orthorhombic BaCdMnO4 in Fmm2 was studied in PET-OMat-S (machine-learned potential), where its volume equals 13.8 Å³ per atom. Within r²SCAN+D3(BJ), ScSiTe3 in P-31m is found to have a volume of 30.5 Å³ per atom. Within DFT (r2SCAN), Ga3Al5As8 in Cm (Cm order with 50% unlike pairs) is found to have a volume of 22.8 Å³ per atom. Within DFT-PBEsol, monoclinic CaO6Sc2Si in Cc is found to have a volume of 12.4 Å³ per atom. rhombohedral BiCu3 in R-3m was studied in DFT-PBEsol, where its volume equals 15.4 Å³ per atom. monoclinic Ca2Co3Ge2P2Pd in C2 was studied in DFT (r2SCAN), where its volume equals 15.8 Å³ per atom. Within hybrid DFT (HSE06), tetragonal BeGeHgSe4 in I-4 is found to have a volume of 24.3 Å³ per atom. Within PET-OMat-S (machine-learned potential), monoclinic La4O10PbSn in P2/m is found to have a volume of 14.2 Å³ per atom.